Computed values

The reaction [C6H6N]* + Hf(MeCp)2Me2 → Me* + [C6H6N]Hf(MeCp)2Me (Hf(MeCp)2Me2 = dimethylbis(methylcyclopentadienyl)hafnium) at a full inhibitor layer of aniline (bound by aniline + OH* → C6H6N* + H2O; 4.2 per nm²) on a-HfO₂ with a surface OH coverage of 6.7 per nm² (1.19 nm² slab cell, gas phase at 10 Pa) was studied in transition-state theory on ωB97M-V//r2SCAN+rVV10 (remark: not checked against measurements; a higher saddle may lie on the way; crowded by its periodic images; from a constrained structure, not a true saddle; one patch of a glass that a learned potential made; with estimated vibrations), where its log10 of the net rate per site in s⁻¹, ignoring competing reactions (150 °C) equals -18.8, its log10 of the net rate per site in s⁻¹, ignoring competing reactions (250 °C) equals -15.8 and its log10 of the net rate per site in s⁻¹, ignoring competing reactions (350 °C) equals -13.8.
The reaction Mo(C6H6)2 → Mo(C6H6)* + C6H6* at a full inhibitor layer of acetic acid (bound by AcOH → C2H3O2* + ½ H2; 7.4 per nm²), less one molecule per cell, on bare tungsten(110) (1.48 nm² slab cell, gas phase at 10 Pa) was studied in transition-state theory on rev-vdW-DF2//r2SCAN+rVV10 (remark: not checked against measurements; a lower path may exist; a structure isn't fully relaxed; a surface atom is drawn up, over an unknown barrier; from a constrained structure, not a true saddle; the final products' energy is unknown; the inhibitors move aside, over an unknown barrier; with estimated vibrations), where its log10 of the net rate per site in s⁻¹, ignoring competing reactions (150 °C) equals -100.1, its log10 of the net rate per site in s⁻¹, ignoring competing reactions (250 °C) equals -81.2 and its log10 of the net rate per site in s⁻¹, ignoring competing reactions (350 °C) equals -68.4.
Within transition-state theory on HSE06-D3(BJ)//r2SCAN+rVV10, the reaction [C6H5S]* + MoO2Cl2 → Cl* + [C6H5S]MoO2Cl at a full inhibitor layer of benzenethiol (bound by PhSH + OH* → C6H5S* + H2O; 2.7 per nm²) on amorphous Al2O3 with 7.2 OH per nm² (1.11 nm² cell, gas at 10 Pa) (remark: not checked against measurements; from a constrained structure, not a true saddle; one patch of a glass that a learned potential made; the slab has a lower form; with estimated vibrations) is found to have a log10 of the net rate per site in s⁻¹, ignoring competing reactions (250 °C) of 4.2, a log10 of the net rate per site in s⁻¹, ignoring competing reactions (400 °C) of 4.2 and a log10 of the net rate per site in s⁻¹, ignoring competing reactions (550 °C) of 4.1.
The reaction C2H3O2* + H* → AcOH at a full inhibitor layer of acetic acid (bound by AcOH + NH2* → C2H3O2* + NH3; 4.3 per nm²) on amorphous Si3N4 with 4.3 NH2 and 4.3 NH per nm² (1.16 nm² cell) was studied in transition-state theory on r2SCAN+rVV10 (remark: this method missed its lab check on layers' densities and losses; a higher saddle may lie on the way; its edge-sharing tetrahedra may be unusually reactive; one patch of a glass that a learned potential made; the loss may only thin the layer; the saddle may be that of another motion; the slab has a lower form), where its log10 of the net rate per site in s⁻¹, ignoring competing reactions (150 °C) equals -30.1, its log10 of the net rate per site in s⁻¹, ignoring competing reactions (250 °C) equals -20.9, its log10 of the net rate per site in s⁻¹, ignoring competing reactions (350 °C) equals -14.6 and its log10 of the net rate per site in s⁻¹, ignoring competing reactions (450 °C) equals -10.2.
The reaction O-H* + MoOF4 → O-MoOF3* + HF at a full inhibitor layer of bis(dimethylamino)dimethylsilane (bound by SiMe2(NMe2)2 + H* → SiC4H12N* + C2H7N; 2.1 per nm²) on amorphous SiO2 with 4.1 OH per nm² (1.45 nm² cell, gas at 10 Pa) was studied in transition-state theory on HSE06-D3(BJ)//r2SCAN+rVV10 (remark: not checked against measurements; one patch of a glass that a learned potential made; the slab has a lower form; with estimated vibrations), where its log10 of the net rate per site in s⁻¹, ignoring competing reactions (250 °C) equals -3.7, its log10 of the net rate per site in s⁻¹, ignoring competing reactions (400 °C) equals -3.1 and its log10 of the net rate per site in s⁻¹, ignoring competing reactions (550 °C) equals -2.7.
Within transition-state theory on HSE06-D3(BJ)//r2SCAN+rVV10, the reaction O-H* + Hf(NMe2)4 → O-Hf(NMe2)3* + HNMe2 (Hf(NMe2)4 = tetrakis(dimethylamido)hafnium) at a full inhibitor layer of butylphosphonic acid (bound by BuPO3H2 + OH* → PC4H10O3* + H2O; 4.5 per nm²), less one molecule per cell, on hydroxylated monoclinic ZrO2(-111), with 4.5 bridging OH per nm² (1.33 nm² cell, gas at 10 Pa) (remark: not checked against measurements; a higher saddle may lie on the way; an unconfirmed saddle; the reference layer relaxed to a lower form; the separated products may be too high; with estimated vibrations) is found to have a log10 of the net rate per site in s⁻¹, ignoring competing reactions (150 °C) of -18.7, a log10 of the net rate per site in s⁻¹, ignoring competing reactions (250 °C) of -16.7 and a log10 of the net rate per site in s⁻¹, ignoring competing reactions (350 °C) of -15.3.
Within transition-state theory on r2SCAN+rVV10, the reaction Ru(EtCp)2 → C14H17Ru* + H* (by C-H scission, and then H2O leaves to the gas; Ru(EtCp)2 = bis(ethylcyclopentadienyl)ruthenium) at a full inhibitor layer of (dimethylamino)trimethylsilane (bound by SiMe3(NMe2) + H* → SiC3H9* + C2H7N; 2.8 per nm²), less one molecule per cell, on Cu₂O(100) with 5.6 bridging OH per 100 Å² (model for the native oxide on copper) (1.43 nm² slab cell, gas phase at 10 Pa) (remark: not checked against measurements; from a constrained structure, not a true saddle; the highest top is that of the by-product's leaving; the true top may be higher; with estimated vibrations) is found to have a log10 of the net rate per site in s⁻¹, ignoring competing reactions (150 °C) of -11.2, a log10 of the net rate per site in s⁻¹, ignoring competing reactions (250 °C) of -9.3 and a log10 of the net rate per site in s⁻¹, ignoring competing reactions (350 °C) of -8.0.
Within transition-state theory on rev-vdW-DF2//r2SCAN+rVV10, the reaction MoF6 → MoF5* + F* at a full inhibitor layer of 3-hexyne (bound by hexyne → C6H9* + ½ H2; 2.8 per nm²) on bare (100) face of TiN (1.78 nm² slab cell, gas phase at 10 Pa) (remark: not checked against measurements; its electronic state is in doubt; no saddle was found; the product can fall back, so it assumes a further step that takes 1 s; the products lie above the transition state; with estimated vibrations) is found to have a log10 of the net rate per site in s⁻¹, ignoring competing reactions (250 °C) of 0.8, a log10 of the net rate per site in s⁻¹, ignoring competing reactions (400 °C) of 0.6 and a log10 of the net rate per site in s⁻¹, ignoring competing reactions (550 °C) of 0.5.
The reaction O-H* + Ru(tmm)(CO)3 → O-Ru(CO)3(tmm·H)* (Ru(tmm)(CO)3 = tricarbonyl(trimethylenemethane)ruthenium) at a full inhibitor layer of acetylacetone (enol) (bound by Hacac + OH* → C5H7O2* + H2O; 2.0 per nm²) on amorphous TiO2 with 4.1 OH per nm² (1.46 nm² cell, gas at 10 Pa) was studied in transition-state theory on r2SCAN+rVV10 (remark: not checked against measurements; from a constrained structure, not a true saddle; one patch of a glass that a learned potential made; the product can fall back, so it assumes a further step that takes 1 s; with estimated vibrations), where its log10 of the net rate per site in s⁻¹, ignoring competing reactions (150 °C) equals -12.1, its log10 of the net rate per site in s⁻¹, ignoring competing reactions (250 °C) equals -12.4 and its log10 of the net rate per site in s⁻¹, ignoring competing reactions (350 °C) equals -12.7.
Within transition-state theory on rev-vdW-DF2//r2SCAN+rVV10, the reaction O-H* + Ru(PhEt)(Et-chd) → O-Ru(PhEt)(Et-chd·H)* (Ru(PhEt)(Et-chd) = (1-ethyl-1,4-cyclohexadiene)(ethylbenzene)ruthenium) on a-Ta₂O₅ with a surface OH coverage of 4.7 per nm² (1.27 nm² slab cell, gas phase at 10 Pa) (remark: this method missed its lab check on sticking probabilities; a lower path may exist; a structure isn't fully relaxed; one patch of a glass that a learned potential made; the path runs on past a lower product; the product can fall back, so it assumes a further step that takes 1 s; the slab has a lower form; with estimated vibrations) is found to have a log10 of the net rate per site in s⁻¹, ignoring competing reactions (150 °C) of -9.1, a log10 of the net rate per site in s⁻¹, ignoring competing reactions (250 °C) of -10.4, a log10 of the net rate per site in s⁻¹, ignoring competing reactions (350 °C) of -11.2 and a log10 of the net rate per site in s⁻¹, ignoring competing reactions (450 °C) of -11.9.
Within transition-state theory on optB88-vdW//r2SCAN+rVV10, the reaction HfCl4 → HfCl3* + Cl* at a full inhibitor layer of hexafluoroacetylacetone (enol) (bound by Hhfac → C5HO2F6* + ½ H2; 2.5 per nm²), less one molecule per cell, on bare ruthenium(0001) (1.57 nm² slab cell, gas phase at 10 Pa) (remark: not checked against measurements; the product can fall back, so it assumes a further step that takes 1 s; with estimated vibrations) is found to have a log10 of the net rate per site in s⁻¹, ignoring competing reactions (150 °C) of -0.4, a log10 of the net rate per site in s⁻¹, ignoring competing reactions (250 °C) of -0.3 and a log10 of the net rate per site in s⁻¹, ignoring competing reactions (350 °C) of -0.1.
The reaction SiMe3(NMe2) → SiMe3* + NMe2* (SiMe3(NMe2) = (dimethylamino)trimethylsilane) on bare WC(0001), ending in W (0.88 nm² slab cell, gas phase at 10 Pa) was studied in transition-state theory on optB88-vdW//r2SCAN+rVV10 (remark: r2SCAN+rVV10 missed its lab check on sticking probabilities; a higher saddle may lie on the way; a lower, reacted state exists; an unconfirmed saddle; crowded by its periodic images; with estimated vibrations), where its log10 of the net rate per site in s⁻¹, ignoring competing reactions (150 °C) equals 1.3, its log10 of the net rate per site in s⁻¹, ignoring competing reactions (250 °C) equals 0.2, its log10 of the net rate per site in s⁻¹, ignoring competing reactions (350 °C) equals -0.8 and its log10 of the net rate per site in s⁻¹, ignoring competing reactions (450 °C) equals -2.7.
The reaction O-H* + MoO2Cl2 → O-MoO2Cl* + HCl at a full inhibitor layer of (dimethylamino)trimethylsilane (bound by SiMe3(NMe2) + H* → SiC3H9* + C2H7N; 2.7 per nm²) on amorphous WO₃ surface bearing 4.1 OH groups per square nanometer, a model of the native oxide on W metal (1.46 nm² slab cell, gas phase at 10 Pa) was studied in transition-state theory on optB88-vdW//r2SCAN+rVV10 (remark: not checked against measurements; from a constrained structure, not a true saddle; one patch of a glass that a learned potential made; the products lie above the transition state; with estimated vibrations), where its log10 of the net rate per site in s⁻¹, ignoring competing reactions (250 °C) equals -11.2, its log10 of the net rate per site in s⁻¹, ignoring competing reactions (400 °C) equals -8.4 and its log10 of the net rate per site in s⁻¹, ignoring competing reactions (550 °C) equals -6.8.
The reaction pyrrole → C4H4N* + H* (by C-H scission) on bare Cu(111) (0.88 nm² cell, gas at 10 Pa) was studied in transition-state theory on optB88-vdW//r2SCAN+rVV10 (remark: r2SCAN+rVV10 missed its lab check on sticking probabilities; assumes that the H is carried off; with estimated vibrations), where its log10 of the net rate per site in s⁻¹, ignoring competing reactions (150 °C) equals -7.9, its log10 of the net rate per site in s⁻¹, ignoring competing reactions (250 °C) equals -6.2, its log10 of the net rate per site in s⁻¹, ignoring competing reactions (350 °C) equals -5.0 and its log10 of the net rate per site in s⁻¹, ignoring competing reactions (450 °C) equals -4.1.